Calculated properties

When C-site Co in 4H-silicon carbide (No. 186) (4H structure, cobalt shifted off the quasicubic carbon site to an interstitial-like position next to the vacancy, 1×10²⁰ defects per cm³ in the -1 charge state, ignoring scattering by free carriers) is calculated with HSE06 (partly with r2SCAN force constants) + T-matrix and Boltzmann transport (remark: the same calculation in r2SCAN missed its lab check on dopants that give free carriers; from a small supercell, whose images affect the defect strongly), the mean phonon-defect scattering rate from the mass change alone (2 THz) is 0.22 ns⁻¹, the mean phonon-defect scattering rate from the mass change alone (3 THz) is 1.3 ns⁻¹, the mean phonon-defect scattering rate from the mass change alone (4 THz) is 5.6 ns⁻¹, the mean phonon-defect scattering rate from the mass change alone (6 THz) is 77 ns⁻¹, the mean phonon-defect scattering rate from the mass change alone (8 THz) is 120 ns⁻¹ and the mean phonon-defect scattering rate from the mass change alone (12 THz) is 52 ns⁻¹.